First-principles data

At the mBEEF level, NiPtGeO6 (Cm, no. 8) (remark: doubtful: it includes the strain energy of another functional's geometry) shows a ΔE_mix vs. C2/m Ni2GeO6 and C2/m Pt2GeO6 of 7.808 meV per atom.